Calculated properties

With PBEsol+D3(BJ), we obtain for AgIn (R-3m) a near-Fermi-level density of states (DOS, window half-width ≈ 0.2 eV) of 0.371 states/eV per atom and a mean Fermi velocity ⟨vF⟩ of 11.47 10⁵ m/s.
Calculations on Pd8Ge (I4/mmm) with r2SCAN+rVV10 yield a near-Fermi-level density of states (DOS, window half-width ≈ 0.2 eV) of 1.061 states/eV per atom.
Calculations on Zn3CuS4 (P-43m) (+3% uniaxial strain along [111]) with LDA yield a near-Fermi-level density of states (DOS, window half-width ≈ 0.2 eV) of 0.585 states/eV per atom.
Calculations on TaAu5 (P-62m) with vdW-DF-cx yield a near-Fermi-level density of states (DOS, window half-width ≈ 0.2 eV) of 0.380 states/eV per atom.
Calculations on TiMoCo3Al3 (P-4m2) with TM yield a near-Fermi-level density of states (DOS, window half-width ≈ 0.2 eV) of 0.662 states/eV per atom.
With vdW-DF-C09, we obtain for La2Cu2AlInGa4 (Pmm2) a near-Fermi-level density of states (DOS, window half-width ≈ 0.2 eV) of 0.285 states/eV per atom.
With WC, we obtain for PdNi3S4 (P-43m) a near-Fermi-level density of states (DOS, window half-width ≈ 0.2 eV) of 0.910 states/eV per atom.
With AM05, we obtain for Sr4CaZn (P4/mmm) (-2.4% biaxial strain in the (001) plane) a near-Fermi-level density of states (DOS, window half-width ≈ 0.2 eV) of 0.867 states/eV per atom.
Calculations on LaAu2CdGa2 (P-3m1) (+3% uniaxial strain along [0001]) with r2SCAN yield a near-Fermi-level density of states (DOS, window half-width ≈ 0.2 eV) of 0.467 states/eV per atom and a uniaxial stress σ (positive in tension) of 1.993 GPa.
With r2SCAN, we obtain for La2RhNiB2N2 (P-4m2) a near-Fermi-level density of states (DOS, window half-width ≈ 0.2 eV) of 0.282 states/eV per atom, a Hill-averaged shear modulus GH of 76.18 GPa, a Young's modulus (Voigt–Reuss–Hill average) of 198.6 GPa, a C11 of 245.1 GPa, a C12 of 127.1 GPa and a C13 of 124.5 GPa.
With r2SCAN-L, we obtain for CoCN2 (P63/mmc) a near-Fermi-level density of states (DOS, window half-width ≈ 0.2 eV) of 0.367 states/eV per atom.
Calculations on TaPd5Zn4 (P4/mmm) with r2SCAN+rVV10 yield a near-Fermi-level density of states (DOS, window half-width ≈ 0.2 eV) of 0.313 states/eV per atom.
Calculations on SrGe2P2 (R-3m) (+1.5% uniaxial strain along [0001]) with rev-vdW-DF2 yield a near-Fermi-level density of states (DOS, window half-width ≈ 0.2 eV) of 0.051 states/eV per atom, a strain energy of 0.861 meV atom⁻¹ and a uniaxial stress σ (positive in tension) of 0.898 GPa.
With PBEsol, we obtain for NbGeO4 (Cmmm) (+2% biaxial strain in the (001) plane, other dimensions held) a near-Fermi-level density of states (DOS, window half-width ≈ 0.2 eV) of 0.272 states/eV per atom, a strain energy of 13.00 meV atom⁻¹ and a mean biaxial stress (tension positive) of 9.868 GPa.
With r2SCAN, we obtain for Ge7C (P-43m) (+1.6% biaxial strain in the (111) plane, other dimensions held) a near-Fermi-level density of states (DOS, window half-width ≈ 0.2 eV) of 0.074 states/eV per atom, a strain energy of 6.110 meV atom⁻¹ and a mean biaxial stress (tension positive) of 3.193 GPa.
With r2SCAN+rVV10, we obtain for ZnSc2O (R-3m) (on the lattice of MgSc2O) a near-Fermi-level density of states (DOS, window half-width ≈ 0.2 eV) of 0.670 states/eV per atom and a mean Fermi velocity ⟨vF⟩ of 3.372 10⁵ m/s.
Calculations on Sr3Zn4Si2 (C2/m) (at 6 GPa) with HSE06 yield a near-Fermi-level density of states (DOS, window half-width ≈ 0.2 eV) of 0.304 states/eV per atom.
Calculations on Mg2Au5P2 (P4/mmm) with PBEsol yield a near-Fermi-level density of states (DOS, window half-width ≈ 0.2 eV) of 0.229 states/eV per atom.
Calculations on Mg3Pd4Ga2 (P-3m1) (+2.4% biaxial strain in the (0001) plane, other dimensions held) with r2SCAN+SOC (remark: doubtful) yield a near-Fermi-level density of states (DOS, window half-width ≈ 0.2 eV) of 0.351 states/eV per atom and a strain energy of 14.71 meV atom⁻¹.
With LAK, we obtain for PdPt2NiGe2 (P3m1) (at 3 GPa) a near-Fermi-level density of states (DOS, window half-width ≈ 0.2 eV) of 0.354 states/eV per atom.
With HSE06, we obtain for Y2Mn2Ga2Si (C2/m) a near-Fermi-level density of states (DOS, window half-width ≈ 0.2 eV) of 0.409 states/eV per atom.
With BEEF-vdW, we obtain for Y4AlP5 (I4/m) a near-Fermi-level density of states (DOS, window half-width ≈ 0.2 eV) of 0.083 states/eV per atom.
Calculations on Ru3Ge4 (C2/m) with PBEsol yield a near-Fermi-level density of states (DOS, window half-width ≈ 0.2 eV) of 0.607 states/eV per atom.
Calculations on YScNb3C4 (Cm) (-2.4% biaxial strain in the (001) plane) with HISS yield a near-Fermi-level density of states (DOS, window half-width ≈ 0.2 eV) of 0.217 states/eV per atom.